Computed values

Mg(ClO4)2 (P21/c) was studied in r²SCAN+rVV10, where its net spin moment equals 0.0 Bohr magnetons per atom.
Within r2SCAN meta-GGA, RBBF (R-3c, rhombohedral) is found to have an electronic contribution to the dielectric constant from r2SCAN of 2.16.
TlCaHfF7 (Cmcm, orthorhombic) was studied in HSE06 hybrid DFT, where its calculated bandgap energy equals 6.8 eV.
Cs2CrCl6 (Fm-3m) was studied in r²SCAN+U, where its atomic volume equals 30 Å³ per atom.
Al2SeS2 (C2/m) was studied in HSE06 hybrid DFT, where its calculated bandgap energy equals 2.0 eV.
Within r²SCAN+U, Mn2TeO6 (P21212, orthorhombic) is found to have a calculated smallest direct band-gap energy E_g,dir of 0.24 eV.
Within r²SCAN+rVV10, Gd2O2Br (I4/mmm, tetragonal) is found to have a density of 7.52 g/cm3 and a cohesive energy per atom of 6.31 eV per atom.
V2Pt3 (Pmm2, orthorhombic) was studied in r²SCAN+D4 (remark: the magnetic order is undecided), where its largest atom-resolved magnetic moment equals 1.53 Bohr magnetons, its saturation magnetization equals 0.15 T and its absolute spin polarisation at the Fermi level equals 19 %.
Zn2HfSe4 (Cccm) was studied in r²SCAN+rVV10, where its density equals 7.05 g/cm3, its decomposition energy (negative if stable) equals 299 meV atom⁻¹ and its cohesive energy per atom equals 3.82 eV per atom.
Within HSE06 hybrid DFT, Pb3(PF6)F5 (C2/m, monoclinic) is found to have a calculated smallest direct band-gap energy E_g,dir of 6.01 eV.
Lu6Co22P (Fm-3m, cubic) was studied in r2SCAN meta-GGA, where its formation energy per atom equals -0.2 eV per atom.
Within r2SCAN meta-GGA, Ba3Fe2O8 (C2/m, monoclinic) is found to have a density of 5.35 g/cm3, a decomposition energy (negative if stable) of 20 meV atom⁻¹ and a cohesive energy per atom of 5.14 eV per atom.